Computed values

compound	space group	system	method	electron affinity χ [eV]
Hg3STe2(010) slab	Cmc2_1, orthorhombic	film 11.5 angstroms in thickness	TASK	4.25